InSrP in No. 156, neutral Sr-site vacancy, 27-atom cell, from the pure elements by r2SCAN (remark: doubtful) → formation energy 3.50 eV
(101̄0)-oriented CuHf₆Te₂ surface in No. 189, 19.5 Å film by r2SCAN → surface energy 1.36 J/m²